First-principles data

- La3FeAl3Si2 in P31m, Ge substituting for Si, 1 in 6: r2SCAN+rVV10 (remark: doubtful: it includes the strain energy of another functional's geometry) substitution energy -0.37 eV
- V2Ru3Ir3 in Pm, neutral Ru-on-V antisite (site 1 of 2), 32-atom cell: r2SCAN density of states within about 0.4 eV of the Fermi level 0.796 states/eV per atom